SnGe$_{4}$Te$_{4}$Se (space group R3m) / r2SCAN+rVV10 shifted to the HSE06 gap / n(E ⊥ c) at 589 nm: 5.62 / real part of the refractive index for E ∥ c at 589 nm: 6.23
Tb$_{3}$Cu$_{3}$Sb$_{4}$ (space group I$\bar{4}$3d) / r²SCAN / mean Tb Bader volume: 17.5 Å3 / mean Cu Bader volume: 15.8 Å3 / mean Sb Bader volume: 29.7 Å3